Simulation summary

Formula	Space group	System	Method	Remark	Result	experiment
C14H18Br2At2N2	#2	-	DFT (PBEsol)	-	min. optical phonon freq. at Γ (imag. as negative) 21.25 cm^-1; mean electronic dielectric constant ε_∞ 3.168; n_∞ (orientational average) 1.780	-
C8H8Br4	#14	at 0.5 GPa	r2SCAN+D3(BJ)	-	min. optical phonon freq. at Γ (imag. as negative) 32.99 cm^-1	-
ZrNbSi4C6	#25	-	MACE-MPA-0 (machine-learned potential)	-	min. optical phonon freq. at Γ (imag. as negative) 38.47 cm^-1	-
CdZn3S2Se2	Pmm2	-	DFT (PBEsol)	-	min. optical phonon freq. at Γ (imag. as negative) 47.54 cm^-1	-
Mn-Pd compound Mn5Pd	#164	-	DFT (PBEsol)	doubtful	min. optical phonon freq. at Γ (imag. as negative) 74.34 cm^-1	-
Ti2SiAsTe2	P-4m2	-	rVV10	-	min. optical phonon freq. at Γ (imag. as negative) 65.24 cm^-1	-
Y3Ta2N5O2	I4/mmm	-	MACE-MPA-0 (machine-learned potential)	-	min. optical phonon freq. at Γ (imag. as negative) -145.5 cm^-1	-
C18H10Cl2N2O4	#14	at 1.5 GPa	rVV10	-	min. optical phonon freq. at Γ (imag. as negative) 45.15 cm^-1	-
Ru-Co-Cu compound Ru2Co4Cu	#160	-	MACE-MPA-0 (machine-learned potential)	-	min. optical phonon freq. at Γ (imag. as negative) 57.46 cm^-1	-
NbMnPd6	P4/mmm	-	MACE-MPA-0 (machine-learned potential)	-	min. optical phonon freq. at Γ (imag. as negative) 88.95 cm^-1	-
indium gold aluminum germanide (In3AuAl3Ge2)	#189	-	MACE-MPA-0 (machine-learned potential)	-	min. optical phonon freq. at Γ (imag. as negative) 31.20 cm^-1	-
CClN	#129	-	PET-MAD-S 1.6+D3(BJ) (machine-learned potential)	-	min. optical phonon freq. at Γ (imag. as negative) 67.36 cm^-1	-
lutetium oxide (Lu3O)	#193	-	DFT (r2SCAN)	-	min. optical phonon freq. at Γ (imag. as negative) 84.79 cm^-1	-
AgF2H	R-3m	+2% biaxial strain in the (0001) plane, other dimensions held	DFT (PBEsol)	-	min. optical phonon freq. at Γ (imag. as negative) 101.9 cm^-1; mean electronic dielectric constant ε_∞ 2.423; n_∞ (orientational average) 1.557	-
MgTaAu6	P4/mmm	-	HISS	-	min. optical phonon freq. at Γ (imag. as negative) 44.37 cm^-1	-
tungsten hafnium vanadium nitride (W2HfVN4)	#160	-	SevenNet-l3i5 (machine-learned potential)	doubtful: it relaxed to a cell whose proportions differ from the given one's by over 8%	min. optical phonon freq. at Γ (imag. as negative) -186.9 cm^-1	-
HfSiO4	#65	on the lattice of TiSiO4	DFT (PBEsol)	-	min. optical phonon freq. at Γ (imag. as negative) -81.10 cm^-1; mean electronic dielectric constant ε_∞ 4.294; n_∞ (orientational average) 2.072	unstrained HfSiO4 (phase not stated): electronic permittivity = 3.8
Li-Pd compound LiPd2	#227	-	DFT (PBEsol)	-	min. optical phonon freq. at Γ (imag. as negative) 54.93 cm^-1	-
hafnium tantalum vanadium carbide (Hf5TaVC3)	#156	-	MACE-MPA-0 (machine-learned potential)	-	min. optical phonon freq. at Γ (imag. as negative) -56.86 cm^-1	-
Sr3As2	Fdd2	-	PET-OMat-S (machine-learned potential)	-	min. optical phonon freq. at Γ (imag. as negative) 61.49 cm^-1	-
CrFe2Cu	I4/mmm	-	MACE-MPA-0 (machine-learned potential)	-	min. optical phonon freq. at Γ (imag. as negative) 174.4 cm^-1	-
Nb-V-Rh compound Nb4VRh5	#123	-	PET-OMat-S (machine-learned potential)	-	min. optical phonon freq. at Γ (imag. as negative) 52.80 cm^-1	-
γ-Li3PO4	-	+2% biaxial strain in the (010) plane	DFT (PBEsol)	-	min. optical phonon freq. at Γ (imag. as negative) 85.89 cm^-1	-
cesium silver thallium selenide (CsAg2TlSe2)	#164	-	GAM	-	min. optical phonon freq. at Γ (imag. as negative) 20.41 cm^-1	-
Fe-Co-Pd-Ni compound Fe3CoPdNi	#156	-	PET-OMat-S (machine-learned potential)	-	min. optical phonon freq. at Γ (imag. as negative) 117.1 cm^-1	-
C6H8N2	#14	at 3 GPa	PET-MAD-S 1.6+D3(BJ) (machine-learned potential)	-	min. optical phonon freq. at Γ (imag. as negative) 90.41 cm^-1	-
Cr-Co-Zn compound CrCo2Zn3	#65	-	PET-OMat-S (machine-learned potential)	-	min. optical phonon freq. at Γ (imag. as negative) 130.9 cm^-1	-
scandium tantalum niobium oxide (Sc2TaNbO8)	#3	-	MACE-MPA-0+D3(BJ) (machine-learned potential)	-	min. optical phonon freq. at Γ (imag. as negative) 112.5 cm^-1	-
V-Ni-Ga compound V6NiGa	#200	-	SevenNet-0 (machine-learned potential)	-	min. optical phonon freq. at Γ (imag. as negative) 125.9 cm^-1	-
C7H7N5O2S	#2	at 3 GPa	r2SCAN+D3(BJ)	-	min. optical phonon freq. at Γ (imag. as negative) 63.13 cm^-1	-
PdCu2Cd2	R-3m	-	PET-OMat-S (machine-learned potential)	-	min. optical phonon freq. at Γ (imag. as negative) 82.10 cm^-1	-
Co-Sn compound Co2Sn3	#167	-	PET-OMat-S (machine-learned potential)	-	min. optical phonon freq. at Γ (imag. as negative) 37.18 cm^-1	-